DFT results

Fe5PtPdNi [Amm2], +1% biaxial strain in the (001) plane by PBEsol+DMFT → largest lasting moment of a d shell in the paramagnet 2.272 μB, largest instantaneous moment of a d shell 2.626 μB